r2SCAN run on La8IrGa3 [P63mc] finished: Bader volume averaged over La sites = 27.3 Å³, Bader volume averaged over Ir sites = 34.6 Å³, Bader volume averaged over Ga sites = 36.4 Å³
r²SCAN+rVV10 run on C11H8Br3HgN3O [C2/m, monoclinic] finished: electron effective mass = 3.90 m₀
r2SCAN run on Ba2CuAu4Ge3 [P-4m2, tetragonal] finished: cell volume per atom = 22 Å3/atom
r2SCAN run on Y2Ga3Sn3 [Pmmm, orthorhombic] finished: intraband plasma frequency = 5.73 eV, root-mean-square Fermi velocity = 8.78 ×10⁵ m/s, resistivity–mean free path product (ρλ) = 14.3 ×10⁻¹⁶ Ω m², minimum plasma energy ħω_p = 4.83 eV, maximum plasma energy ħω_p = 6.14 eV, ρ0λ along the best axis = 12.7 ×10⁻¹⁶ Ω m²
r²SCAN + spin-orbit coupling run on Zr2FeCo3 [R-3m, rhombohedral] finished: spin magnetisation = 0.71 T
r²SCAN+U run on ZnMn2GeO6 [R3, rhombohedral] finished: electron density-of-states effective mass = 4.0 m₀, effective density of states for electrons at T = 300 K = 2e+20 per cm³, E(next same-spin CB) − E(lowest CB) = 0.26 eV, spin splitting between the conduction band edges = 1.03 eV, hole mass = 1.6 m₀, valence-band density-of-states effective mass = 3.1 m₀
r²SCAN+rVV10 run on C10H12F2O2S [P21, monoclinic] finished: K0 = 13 GPa
r2SCAN run on SrCuGaF6 [C2, monoclinic] finished: second-order elastic constant C46 = 10.1 GPa